Calculated properties

* In2GaAlSe6 in Cm, monoclinic: PBE+D3(BJ) (remark: doubtful: it includes the strain energy of another functional's geometry) formation energy -0.55 eV per atom
* CoMn in P-6m2, hexagonal: LAK (remark: doubtful: it includes the strain energy of another functional's geometry) formation energy 0.90 eV per atom
* In3GaP4 in P-43m: GGA-PBE (remark: doubtful: it includes the strain energy of another functional's geometry) formation energy -0.26 eV per atom
* NaBiO2 in P4mm, tetragonal: r²SCAN (remark: doubtful: it includes the strain energy of another functional's geometry) formation energy -1.34 eV per atom
* In3Ga2As2Sb3 in R3m, rhombohedral: PBE+D3 formation energy -0.14 eV per atom
* Lu4Se3S in Pm-3m, cubic: PET-OMat-S (machine-learned potential) formation energy -1.63 eV per atom
* ZnSiSe3, two-dimensional (2D) nanosheet: LDA formation energy -0.27 eV per atom
* Sr2SnTiO6 in P4mm, tetragonal: GGA-PBEsol (remark: doubtful: it includes the strain energy of another functional's geometry) formation energy -2.75 eV per atom
* PbSn4S5 in I4/mmm, tetragonal: optB88-vdW formation energy -0.61 eV per atom
* Sc2GaAlO6 in Cm, monoclinic: GGA-PBEsol formation energy -2.98 eV per atom
* MgAgN in F-43m, cubic: LAK formation energy 0.27 eV per atom
* BeGd3CrS7 in P63, hexagonal: PBE+U formation energy -1.87 eV per atom
* Ba2NbSnO6 in P4/mmm, tetragonal: GGA-PBEsol formation energy -2.63 eV per atom
* TiSn3S2Se6 in P3m1: PET-MAD-S 1.6 (machine-learned potential) (remark: doubtful: it includes the strain energy of another functional's geometry) formation energy -0.63 eV per atom
* SnSi4C3Ge2 in R3m, rhombohedral: r2SCAN+rVV10 formation energy 0.11 eV per atom
* GeS in Cmcm: r2SCAN+rVV10 (remark: doubtful: it includes the strain energy of another functional's geometry) formation energy -0.26 eV per atom; vs measured: GeS (orthorhombic, Pnma): formation enthalpy -69 kJ/mol
* Al3B5N8 in Pmm2, orthorhombic: MACE-MPA-0 (machine-learned potential) (remark: doubtful: it includes the strain energy of another functional's geometry) formation energy -0.92 eV per atom
* Nb2O5 in P21/m: PBE+D2 (remark: doubtful: it includes the strain energy of another functional's geometry) formation energy -2.64 eV per atom; vs measured: Nb2O5 (phase not stated): formation enthalpy -462.96 kcal/mol (298 K)
* BaAg2SnSe4 in I222: PET-OMat-S (machine-learned potential) formation energy -0.74 eV per atom
* silicon carbide (SiC) in P-6m2, hexagonal: GGA-PBE formation energy 1.03 eV per atom; vs measured: SiC (β, F-43m): formation enthalpy -65 kJ/mol (298.15 K)
* GdTi3F15 in R3m, rhombohedral: PBE+U formation energy -3.81 eV per atom
* NaSr2SiI in P4mm, tetragonal: PET-MAD-S 1.6 (machine-learned potential) formation energy -0.72 eV per atom
* MoNi in P-6m2, hexagonal: GGA-PBE formation energy 0.15 eV per atom
* InBiOF5 in C2/m, monoclinic: GGA-PBE (remark: doubtful: it includes the strain energy of another functional's geometry) formation energy -2.00 eV per atom